Simulation summary

CsNO2(100) [Imm2, orthorhombic]
functional: r²SCAN+rVV10
surface energy: 0.2 J/m2

Na3TaBr2F6(001) [P-1, triclinic], another termination
functional: r²SCAN+rVV10
surface energy: 0.2 J/m2